- BiSbTe₃, two-dimensional (2D) nanosheet: AM05 (remark: doubtful: it includes the strain energy of another functional's geometry) E_mix (reference: Sb₂Te₃ and Bi₂Te₃ sheets of the same type) 2.423 meV atom⁻¹